Relaxed structures from a DFT study of interstitial H near the interface of orthorhombic Hf0.5Zr0.5O2(100) on amorphous SiO2

They can include metastable forms and reference structures, such as a clean host or a free molecule. Learned potentials proposed many of the starting structures, and made any amorphous part.

A periodic cell (HHf25O174Si37Zr25, charge -1), relaxed in r2SCAN:
262
Lattice="11.3069 0 0 0.0483 11.343 0 0 0 25.8547" pbc="T T T"
O 11.196 10.253 0.015
O 6.739 1.05 0.138
O 2.87 6 0.136
O 4.933 7.647 0.219
O 7.26 8.828 0.247
O 9.314 1.864 0.268
O 0.346 6.769 0.296
O 4.88 4.106 0.374
O 2.449 10.92 0.367
Zr 2.423 1.83 0.948
Zr 9.118 4.105 0.937
Hf 1.095 4.967 0.953
Hf 3.555 9.31 1.091
Zr 11.303 8.591 1.178
Hf 5.91 2.768 1.339
Zr 4.644 5.828 1.278
Zr 6.845 10.686 1.271
Hf 10.473 0.594 1.427
Hf 8.233 7.383 1.391
O 8.809 10.72 1.719
O 4.261 1.574 1.756
O 10.923 3.667 1.809
O 6.597 6.181 1.832
O 1.865 8.426 1.878
O 0.951 1.067 2.444
O 7.693 3.301 2.405
O 2.033 3.394 2.423
O 5.336 10.063 2.405
O 9.923 7.907 2.546
O 3.202 5.57 2.639
O 8.899 5.594 2.566
O 6.491 1.006 2.721
O 4.166 7.901 2.657
O 11.046 10.218 2.673
O 0.704 6.101 2.913
O 5.292 4.019 2.972
O 7.497 8.651 2.954
O 3.026 10.693 2.996
O 9.795 1.602 3.087
Zr 4.619 0.488 3.616
Zr 0.272 2.834 3.613
Zr 7.067 5.1 3.642
Zr 2.435 7.312 3.628
Zr 9.282 9.673 3.722
Hf 7.957 1.798 4.007
Hf 3.435 4.07 4.007
Hf 10.313 6.282 4.008
Hf 5.664 8.568 3.965
Hf 1.272 10.86 3.974
O 3.507 1.971 4.423
O 5.829 6.51 4.445
O 10.34 4.221 4.489
O 1.254 8.776 4.487
O 8.1 11.083 4.5
O 0.522 1.258 5.011
O 7.306 3.54 5.035
O 5.078 10.319 5.027
O 2.763 5.796 5.112
O 9.582 8.072 5.05
O 1.689 3.539 5.204
O 8.485 5.808 5.209
O 6.191 1.279 5.306
O 3.957 8.061 5.258
O 10.73 10.357 5.257
O 9.181 1.991 5.726
O 4.693 4.229 5.683
O 0.203 6.505 5.694
O 6.98 8.792 5.656
O 2.502 11.059 5.687
Zr 2.351 1.784 6.262
Zr 9.118 4.06 6.295
Zr 4.588 6.322 6.295
Zr 0.085 8.61 6.28
Zr 6.862 10.881 6.288
Hf 10.371 0.608 6.599
Hf 8.132 7.409 6.595
Hf 3.672 9.661 6.622
Hf 5.867 2.865 6.663
Hf 1.37 5.121 6.66
O 10.973 3.938 7.138
O 6.452 6.211 7.077
O 1.938 8.552 7.123
O 8.696 10.8 7.145
O 4.169 1.681 7.159
O 0.86 1.095 7.569
O 9.908 7.931 7.647
O 7.644 3.413 7.683
O 3.14 5.653 7.692
O 5.431 10.212 7.664
O 8.823 5.658 7.847
O 11.048 10.202 7.822
O 2.046 3.358 7.885
O 4.293 7.957 7.852
O 6.554 1.14 7.958
O 0.735 6.249 8.331
O 7.527 8.538 8.304
O 9.792 1.726 8.375
O 5.212 3.956 8.359
O 3.086 10.788 8.368
Zr 0.269 2.784 8.868
Zr 6.98 5.208 8.926
Zr 2.518 7.414 8.89
Zr 9.222 9.725 8.893
Zr 4.79 0.615 8.989
Hf 1.247 10.784 9.148
Hf 10.195 6.428 9.216
Hf 5.716 8.675 9.305
Hf 7.952 1.922 9.359
Hf 3.454 4.037 9.371
O 1.214 8.75 9.65
O 5.7 6.593 9.69
O 10.343 4.288 9.769
O 3.543 1.965 9.964
O 8.331 11.262 9.953
O 0.655 1.179 10.091
O 9.607 8.144 10.245
O 7.134 3.663 10.273
O 2.709 5.824 10.271
O 5.141 10.42 10.277
O 10.735 10.362 10.362
O 8.389 5.947 10.453
O 3.874 8.188 10.526
O 6.214 1.358 10.61
O 1.576 3.542 10.592
H 10.662 4.15 10.684
O 7.058 8.934 10.897
O 4.634 4.33 11.05
O 0.035 6.545 10.998
O 9.169 2.203 11.103
O 2.285 10.845 11.116
Zr 2.205 1.559 11.519
Zr 4.456 6.395 11.46
Zr 0.142 8.668 11.46
Hf 10.009 0.428 11.637
Zr 6.754 10.924 11.718
Zr 8.59 4.17 11.805
Hf 1.258 5.294 11.884
Hf 8.261 7.533 11.863
Hf 5.97 3.038 12.099
O 6.363 6.419 12.225
O 1.829 8.251 12.312
Hf 3.371 9.521 12.33
O 10.825 4.03 12.424
O 0.277 1.512 12.582
O 8.494 11.137 12.589
O 3.008 5.864 12.882
O 9.907 8.208 12.897
O 3.461 1.018 12.994
O 10.988 10.36 12.955
O 6.125 1.271 13.149
O 5.152 10.431 13.123
O 8.674 5.932 13.187
O 4.586 7.848 13.156
Si 0.252 2.928 13.342
O 1.873 3.335 13.253
O 7.249 8.46 13.443
O 4.528 3.465 13.635
O 7.271 3.962 13.582
Si 6.083 7.395 13.577
Si 4.807 0.568 13.794
O 0.774 5.905 13.782
Si 10.331 9.319 14.024
O 2.688 9.9 14.186
Si 3.154 3.557 14.389
Si 7.701 5.331 14.36
Si 2.247 6.167 14.358
O 11.001 2.751 14.805
O 6.427 6.316 14.761
O 0.285 8.768 14.86
O 9.184 9.619 15.134
O 2.825 4.917 15.209
O 2.51 7.487 15.232
Si 1.86 8.979 15.2
O 4.774 0.738 15.425
O 2.847 2.4 15.499
O 8.583 5.142 15.699
O 0.381 0.358 15.935
Si 11.072 1.833 16.129
Si 4.105 1.897 16.374
O 9.525 1.625 16.551
O 5.061 3.215 16.588
O 9.561 7.444 16.599
Si 9.21 9.028 16.656
O 1.772 9.617 16.715
Si 9.43 5.861 16.867
O 10.829 5.072 17.085
Si 0.545 10.587 17.131
O 0.566 2.691 17.242
O 7.518 3.087 17.358
O 7.777 9.22 17.449
O 10.427 9.82 17.395
Si 8.736 2.178 17.84
Si 6.067 3.61 17.789
O 3.685 1.442 17.886
Si 11.117 3.831 18.103
O 6.17 5.182 18.204
O 8.743 5.621 18.301
O 0.777 0.089 18.492
O 8.155 0.914 18.646
O 9.783 3.087 18.693
Si 7.068 8.956 18.91
O 5.587 2.768 19.087
Si 7.379 5.847 19.094
O 5.449 9.075 19.183
O 0.712 4.305 19.333
O 7.321 7.429 19.327
Si 4.268 1.872 19.352
O 1.273 6.894 19.667
O 7.758 9.999 19.939
Si 8.463 0.08 19.986
O 0.615 9.397 19.978
Si 0.325 10.97 19.96
O 4.716 0.545 20.137
O 10.074 11.201 20.171
O 3.308 2.679 20.403
Si 1.172 5.432 20.362
O 3.092 8.691 20.433
O 7.483 5.118 20.523
Si 1.542 8.235 20.542
Si 4.696 8.787 20.612
O 2.64 5.121 20.931
O 1.017 0.436 21.127
O 7.983 0.971 21.221
O 5.085 4.39 21.229
Si 3.574 3.926 21.441
O 5.229 7.443 21.35
O 0.181 5.52 21.645
Si 4.697 0.165 21.715
O 5.061 9.935 21.7
Si 6.574 4.638 21.762
O 1.001 7.966 22.053
O 7.199 3.273 22.329
O 3.276 0.431 22.373
Si 7.243 1.673 22.436
Si 1.703 0.656 22.558
O 5.763 1.042 22.552
Si 0.432 6.634 22.807
O 6.476 5.777 22.91
Si 5.458 7.04 22.908
O 3.372 3.686 23.035
O 1.398 2.137 23.139
O 4.064 6.717 23.636
O 10.382 6.761 23.666
O 6.162 8.247 23.747
O 1.238 10.919 23.661
O 8.112 1.375 23.773
O 1.605 6.245 23.828
Si 2.507 2.85 24.131
Si 2.808 6.965 24.663
O 3.311 1.726 24.948
O 2.639 8.488 25.17
Si 7.938 1.886 25.273
Si 10.191 6.431 25.261
Si 5.87 8.681 25.26
Si 1.146 11.09 25.252
O 1.871 3.58 25.482
O 10.691 4.787 25.51
O 7.445 3.39 25.618
O 5.202 10.106 25.643
O 0.593 1.216 25.768
O 8.643 5.884 25.802
O 9.685 7.977 25.849

A periodic cell (HHf25O174Si37Zr25, charge +1), relaxed in r2SCAN:
262
Lattice="11.3069 0 0 0.0483 11.343 0 0 0 25.8547" pbc="T T T"
O 9.676 7.991 0
O 11.179 10.276 0.035
O 6.723 1.065 0.158
O 2.865 6.009 0.162
O 4.937 7.65 0.217
O 7.255 8.837 0.248
O 9.297 1.88 0.288
O 0.329 6.774 0.319
O 4.864 4.107 0.405
O 2.439 10.918 0.376
Zr 2.419 1.841 0.945
Zr 9.106 4.117 0.937
Hf 1.083 4.966 0.929
Hf 3.546 9.287 1.036
Zr 11.285 8.606 1.181
Zr 4.637 5.839 1.284
Zr 6.826 10.69 1.265
Hf 10.46 0.609 1.434
Hf 5.907 2.772 1.355
Hf 8.223 7.396 1.39
O 8.793 10.734 1.739
O 4.247 1.589 1.78
O 10.91 3.684 1.826
O 6.589 6.191 1.852
O 1.853 8.445 1.879
O 7.686 3.318 2.428
O 2.024 3.412 2.44
O 5.312 10.089 2.401
O 0.93 1.089 2.47
O 8.892 5.606 2.581
O 4.157 7.916 2.645
O 9.906 7.923 2.555
O 6.485 1.021 2.744
O 3.211 5.588 2.667
O 11.033 10.233 2.691
O 0.7 6.121 2.941
O 5.285 4.018 3.011
O 7.478 8.674 2.961
O 3.002 10.726 3.049
O 9.783 1.614 3.119
Zr 4.591 0.511 3.613
Zr 0.259 2.851 3.612
Zr 7.055 5.111 3.639
Zr 2.415 7.332 3.607
Zr 9.263 9.694 3.712
Hf 5.64 8.592 3.944
Hf 7.946 1.81 4.014
Hf 3.42 4.079 4.011
Hf 10.303 6.298 4.006
Hf 1.248 10.885 3.985
O 3.482 1.985 4.465
O 10.323 4.232 4.52
O 5.816 6.53 4.465
O 1.23 8.791 4.502
O 8.084 11.096 4.522
O 5.058 10.335 5.03
O 0.498 1.286 5.056
O 7.292 3.551 5.059
O 2.748 5.817 5.13
O 9.568 8.09 5.054
O 1.669 3.56 5.234
O 8.464 5.825 5.22
O 6.174 1.29 5.333
O 3.933 8.087 5.25
O 10.705 10.388 5.288
O 4.675 4.255 5.718
O 0.171 6.514 5.728
O 6.957 8.806 5.669
O 2.452 11.08 5.739
O 9.158 2.005 5.787
Zr 2.298 1.805 6.286
Zr 9.106 4.078 6.291
Zr 4.578 6.352 6.266
Zr 0.07 8.628 6.272
Zr 6.852 10.877 6.271
Hf 10.366 0.625 6.624
Hf 5.846 2.881 6.639
Hf 8.121 7.42 6.578
Hf 3.643 9.678 6.599
Hf 1.367 5.138 6.653
O 6.433 6.219 7.109
O 1.927 8.539 7.125
O 4.131 1.732 7.18
O 10.945 3.974 7.187
O 8.678 10.839 7.172
O 9.889 7.942 7.642
O 0.816 1.141 7.654
O 7.61 3.428 7.712
O 3.155 5.655 7.706
O 5.394 10.242 7.66
O 1.999 3.399 7.935
O 8.778 5.676 7.856
O 4.29 7.982 7.851
O 11.03 10.222 7.857
O 6.509 1.168 7.973
O 7.511 8.565 8.313
O 5.248 3.945 8.434
O 0.757 6.254 8.364
O 3.048 10.806 8.392
O 9.748 1.772 8.514
Zr 6.939 5.218 8.914
Zr 2.519 7.443 8.873
Zr 9.189 9.742 8.897
Zr 4.718 0.638 8.961
Zr 0.186 2.9 8.96
Hf 10.209 6.415 9.166
Hf 1.204 10.847 9.172
Hf 7.866 1.921 9.293
Hf 3.424 4.069 9.33
Hf 5.698 8.726 9.27
O 5.707 6.624 9.681
O 1.229 8.783 9.654
O 10.269 4.307 9.868
O 8.225 11.292 9.906
O 3.507 1.983 9.958
O 0.538 1.221 10.209
O 9.628 8.145 10.221
O 2.737 5.847 10.275
O 5.164 10.477 10.268
O 7.375 3.696 10.438
O 8.405 6.016 10.42
O 10.72 10.34 10.401
O 3.908 8.228 10.527
O 6.179 1.489 10.644
O 1.613 3.561 10.633
O 7.061 8.991 10.907
O 4.673 4.319 11.045
O 11.302 6.517 11.035
O 2.276 10.886 11.147
Zr 4.474 6.441 11.448
Zr 0.173 8.608 11.447
Zr 2.227 1.597 11.536
O 9.082 2.181 11.506
Zr 9.056 4.409 11.56
Zr 6.79 10.981 11.661
Hf 10.235 0.363 11.755
Hf 8.251 7.621 11.829
Hf 1.285 5.283 11.879
Hf 5.901 3.098 12.125
H 8.461 1.91 12.207
O 6.409 6.437 12.163
O 1.881 8.224 12.273
Hf 3.399 9.536 12.306
O 10.897 4.016 12.535
O 8.557 11.175 12.527
O 0.377 1.512 12.714
O 3.578 1.106 12.94
O 3.062 5.836 12.864
O 9.908 8.234 12.881
O 8.803 5.892 13.036
O 11.065 10.334 13.012
O 5.201 10.452 13.082
O 6.189 1.321 13.159
O 7.475 3.89 13.232
O 4.639 7.822 13.164
O 1.94 3.358 13.289
Si 0.333 2.934 13.468
O 7.302 8.383 13.507
O 4.59 3.495 13.618
Si 6.128 7.322 13.568
Si 4.872 0.57 13.786
O 0.842 5.9 13.79
Si 10.38 9.27 14.059
O 2.706 9.909 14.142
Si 7.821 5.226 14.183
Si 2.321 6.166 14.349
Si 3.209 3.565 14.42
O 6.507 6.118 14.629
O 0.35 8.687 14.832
O 11.065 2.743 14.912
O 9.242 9.611 15.149
O 2.921 4.934 15.217
O 2.612 7.495 15.191
Si 1.917 8.964 15.179
O 4.801 0.714 15.407
O 2.886 2.376 15.473
O 8.697 5.015 15.511
O 0.374 0.311 15.978
Si 11.079 1.784 16.22
Si 4.123 1.857 16.38
O 5.064 3.187 16.548
O 9.548 7.366 16.463
O 9.52 1.593 16.598
Si 9.247 8.956 16.656
O 1.832 9.592 16.684
Si 9.429 5.782 16.758
O 10.818 5.006 17.063
Si 0.588 10.517 17.153
O 0.564 2.628 17.345
O 7.506 3.097 17.317
O 7.822 9.158 17.446
O 10.498 9.692 17.398
Si 6.05 3.604 17.767
O 3.689 1.407 17.877
Si 8.699 2.179 17.861
Si 11.094 3.809 18.141
O 8.652 5.588 18.141
O 6.111 5.178 18.167
O 0.907 11.336 18.511
O 8.065 0.945 18.672
O 9.739 3.095 18.715
Si 7.094 8.926 18.913
Si 7.35 5.823 19.035
O 5.574 2.754 19.055
O 5.476 9.064 19.181
O 7.334 7.395 19.327
Si 4.264 1.855 19.351
O 0.678 4.329 19.352
O 1.283 6.907 19.691
O 7.801 9.973 19.922
Si 8.453 0.079 19.977
Si 0.326 10.956 19.975
O 4.719 0.536 20.139
O 0.548 9.377 20.083
O 10.08 11.273 20.054
O 3.3 2.668 20.388
O 7.484 5.062 20.445
Si 1.17 5.443 20.379
O 3.087 8.743 20.403
Si 1.554 8.242 20.575
Si 4.694 8.796 20.602
O 2.636 5.108 20.936
O 0.991 0.444 21.142
O 5.088 4.367 21.204
O 8 0.906 21.263
O 5.188 7.437 21.342
Si 3.576 3.912 21.429
Si 4.696 0.159 21.72
Si 6.587 4.616 21.71
O 0.179 5.529 21.662
O 5.074 9.932 21.698
O 1.089 7.941 22.105
O 7.218 3.258 22.29
O 3.269 0.418 22.374
Si 7.244 1.66 22.436
Si 1.698 0.653 22.562
O 5.756 1.048 22.555
O 6.497 5.77 22.847
Si 0.452 6.625 22.829
Si 5.46 7.017 22.886
O 3.388 3.67 23.029
O 1.401 2.132 23.153
O 4.082 6.676 23.649
O 10.398 6.781 23.68
O 6.166 8.22 23.738
O 1.23 10.922 23.675
O 8.098 1.386 23.79
O 1.603 6.195 23.866
Si 2.516 2.851 24.125
Si 2.818 6.936 24.657
O 3.312 1.733 24.967
O 2.647 8.468 25.157
Si 5.876 8.676 25.241
Si 7.922 1.899 25.283
Si 10.183 6.445 25.264
Si 1.133 11.103 25.26
O 1.871 3.585 25.48
O 10.678 4.792 25.514
O 7.429 3.403 25.64
O 5.201 10.101 25.626
O 0.588 1.229 25.79
O 8.635 5.899 25.813

A periodic cell (HHf25O174Si37Zr25, charge +1), relaxed in r2SCAN:
262
Lattice="11.3069 0 0 0.0483 11.343 0 0 0 25.8547" pbc="T T T"
O 11.181 10.284 0.032
O 6.728 1.075 0.155
O 2.867 6.014 0.162
O 4.938 7.658 0.214
O 7.258 8.843 0.245
O 9.303 1.888 0.282
O 0.331 6.781 0.316
O 4.871 4.116 0.4
O 2.443 10.924 0.366
Zr 2.426 1.848 0.939
Zr 9.111 4.125 0.932
Hf 1.086 4.972 0.92
Hf 3.552 9.297 1.03
Zr 11.292 8.614 1.176
Zr 4.644 5.847 1.279
Zr 6.833 10.697 1.258
Hf 10.466 0.618 1.427
Hf 5.915 2.781 1.35
Hf 8.23 7.406 1.389
O 8.799 10.743 1.736
O 4.256 1.597 1.771
O 10.915 3.694 1.819
O 6.594 6.204 1.851
O 1.859 8.455 1.875
O 7.693 3.328 2.423
O 2.033 3.424 2.432
O 5.321 10.097 2.395
O 0.939 1.099 2.458
O 8.898 5.618 2.579
O 4.164 7.93 2.645
O 9.914 7.934 2.552
O 6.492 1.028 2.743
O 3.223 5.601 2.666
O 11.04 10.242 2.685
O 0.709 6.132 2.936
O 5.295 4.03 3.005
O 7.487 8.684 2.961
O 3.012 10.737 3.033
O 9.79 1.625 3.109
Zr 4.6 0.516 3.605
Zr 0.267 2.864 3.604
Zr 7.064 5.124 3.637
Zr 2.423 7.344 3.603
Zr 9.272 9.704 3.711
Hf 5.649 8.603 3.944
Hf 7.955 1.822 4.009
Hf 3.433 4.091 4.006
Hf 10.312 6.31 4.002
Hf 1.258 10.896 3.974
O 3.502 1.999 4.455
O 10.332 4.248 4.511
O 5.827 6.543 4.466
O 1.244 8.806 4.499
O 8.101 11.108 4.529
O 0.513 1.296 5.035
O 5.073 10.348 5.026
O 7.302 3.565 5.055
O 2.765 5.831 5.125
O 9.577 8.102 5.054
O 1.682 3.574 5.224
O 8.474 5.839 5.224
O 6.192 1.303 5.34
O 3.945 8.101 5.252
O 10.715 10.396 5.283
O 4.688 4.266 5.717
O 0.191 6.535 5.718
O 6.968 8.818 5.673
O 2.474 11.094 5.721
O 9.174 2.026 5.764
Zr 2.318 1.815 6.268
Zr 9.115 4.093 6.285
Zr 4.588 6.368 6.268
Zr 0.082 8.642 6.267
Zr 6.865 10.889 6.277
Hf 10.374 0.643 6.61
Hf 5.86 2.893 6.64
Hf 1.39 5.161 6.64
Hf 8.134 7.435 6.584
Hf 3.656 9.694 6.6
O 6.442 6.235 7.115
O 1.937 8.563 7.128
O 4.149 1.744 7.18
O 10.968 4.006 7.158
O 8.683 10.864 7.196
O 0.831 1.157 7.61
O 9.9 7.961 7.646
O 7.622 3.444 7.711
O 3.168 5.675 7.705
O 5.403 10.258 7.66
O 2.032 3.413 7.917
O 8.785 5.692 7.862
O 4.298 8 7.854
O 11.036 10.239 7.855
O 6.537 1.172 7.991
O 7.522 8.591 8.321
O 9.772 1.804 8.439
O 5.258 3.956 8.435
O 0.768 6.266 8.355
O 3.058 10.832 8.387
Zr 0.223 2.925 8.898
Zr 6.936 5.234 8.913
Zr 2.526 7.456 8.875
Zr 9.217 9.751 8.901
Zr 4.73 0.663 8.958
Hf 10.225 6.424 9.171
Hf 1.215 10.852 9.167
Hf 7.921 1.942 9.29
Hf 3.439 4.076 9.348
Hf 5.703 8.741 9.276
O 5.71 6.641 9.684
O 1.221 8.78 9.653
O 10.29 4.333 9.859
O 3.533 1.995 9.998
O 8.341 11.337 10.01
O 0.59 1.251 10.133
O 9.625 8.158 10.229
O 2.739 5.853 10.274
O 5.166 10.501 10.264
O 7.386 3.696 10.445
O 8.399 6.036 10.425
O 10.735 10.353 10.414
O 3.91 8.244 10.534
O 6.217 1.5 10.644
O 1.611 3.571 10.622
O 7.055 9.019 10.917
H 10.215 2.509 11.034
O 4.698 4.338 11.044
O 11.303 6.531 11.035
O 2.252 10.868 11.134
O 9.307 2.237 11.245
Zr 2.182 1.58 11.528
Zr 4.463 6.451 11.455
Zr 0.172 8.625 11.455
Zr 9.007 4.449 11.566
Zr 6.74 11.013 11.684
Hf 10.044 0.296 11.777
Hf 8.23 7.645 11.841
Hf 1.265 5.277 11.87
Hf 5.907 3.085 12.127
O 6.401 6.449 12.165
O 1.875 8.215 12.28
Hf 3.371 9.544 12.323
O 10.86 4.014 12.53
O 0.267 1.505 12.637
O 8.466 11.12 12.643
O 3.044 5.815 12.857
O 9.899 8.22 12.885
O 3.482 1.011 12.971
O 11.033 10.324 13.021
O 8.78 5.904 13.053
O 5.183 10.425 13.096
O 6.099 1.307 13.153
O 7.461 3.894 13.229
O 4.618 7.807 13.178
O 1.893 3.301 13.276
Si 0.278 2.899 13.445
O 7.286 8.376 13.529
O 4.534 3.44 13.582
Si 6.11 7.317 13.579
Si 4.806 0.537 13.801
O 0.824 5.876 13.784
Si 10.369 9.252 14.07
Si 7.8 5.225 14.193
O 2.696 9.878 14.171
Si 2.304 6.135 14.344
Si 3.166 3.518 14.403
O 6.479 6.104 14.634
O 0.339 8.661 14.838
O 11.043 2.7 14.9
O 2.893 4.89 15.2
O 2.592 7.455 15.203
Si 1.904 8.927 15.198
O 9.233 9.59 15.16
O 4.768 0.685 15.422
O 2.859 2.346 15.478
O 8.674 5.005 15.52
O 0.368 0.28 15.979
Si 11.066 1.753 16.216
Si 4.099 1.838 16.387
O 5.046 3.165 16.545
O 9.538 7.348 16.476
O 9.509 1.557 16.6
Si 9.236 8.938 16.666
O 1.815 9.553 16.703
Si 9.419 5.765 16.764
O 10.806 4.982 17.054
Si 0.576 10.493 17.161
O 0.55 2.607 17.334
O 7.494 3.067 17.308
O 10.485 9.674 17.412
O 7.81 9.144 17.451
Si 6.04 3.581 17.76
O 3.669 1.395 17.887
Si 8.686 2.151 17.857
Si 11.081 3.786 18.134
O 6.108 5.155 18.16
O 8.65 5.564 18.151
O 0.895 11.325 18.511
O 8.052 0.92 18.673
O 9.726 3.071 18.707
Si 7.086 8.909 18.918
Si 7.342 5.803 19.034
O 5.565 2.739 19.053
O 5.469 9.054 19.183
O 0.659 4.312 19.348
O 7.321 7.375 19.322
Si 4.255 1.842 19.355
O 1.259 6.895 19.683
O 7.796 9.951 19.93
Si 8.444 0.06 19.98
Si 0.318 10.948 19.977
O 4.715 0.527 20.145
O 0.544 9.37 20.086
O 10.071 11.26 20.062
O 3.292 2.658 20.391
O 7.477 5.047 20.447
Si 1.154 5.43 20.371
O 3.08 8.717 20.391
Si 1.545 8.227 20.567
Si 4.685 8.781 20.601
O 2.626 5.101 20.918
O 0.986 0.443 21.137
O 5.078 4.367 21.194
O 7.988 0.893 21.262
O 5.188 7.427 21.341
Si 3.567 3.91 21.421
Si 4.689 0.146 21.724
Si 6.575 4.606 21.71
O 0.175 5.515 21.664
O 5.053 9.917 21.701
O 1.09 7.928 22.099
O 7.196 3.243 22.29
O 3.262 0.416 22.374
Si 7.236 1.647 22.437
Si 1.691 0.654 22.557
O 5.753 1.023 22.565
O 6.489 5.758 22.849
Si 0.452 6.616 22.826
Si 5.46 7.012 22.887
O 3.381 3.677 23.022
O 1.397 2.135 23.146
O 4.08 6.679 23.649
O 10.398 6.784 23.676
O 6.171 8.213 23.736
O 1.222 10.924 23.669
O 8.1 1.384 23.787
O 1.602 6.192 23.868
Si 2.512 2.854 24.117
Si 2.816 6.94 24.656
O 3.313 1.739 24.958
O 2.645 8.472 25.154
Si 5.88 8.68 25.235
Si 7.928 1.906 25.278
Si 10.185 6.452 25.261
Si 1.135 11.11 25.254
O 1.872 3.59 25.474
O 10.68 4.799 25.507
O 7.435 3.41 25.634
O 5.207 10.107 25.617
O 0.592 1.236 25.782
O 8.638 5.907 25.812
O 9.68 7.999 25.851
